{"compound": "rock salt MgO", "system": "vacant Mg site, Q = 0, spin-1 state, approximately tetragonal D4h symmetry", "method": "r2SCAN on HSE06 geometries", "remark": "HSE06, which gave the structure, may spread the hole too far", "integrated spin density summed over all Mg sites [electrons]": -0.04, "integrated spin density summed over all O sites [electrons]": 2.04}